Calculated properties

Formula  Symmetry  Theory  Electron mass (at 10° from a) [m_e]  Electron mass (at 12° from b) [m_e]  Electron mass (at 15° from the normal to the ab plane) [m_e]
Nb2Te9  P-1  r2SCAN+rVV10  0.47  1.7  3.7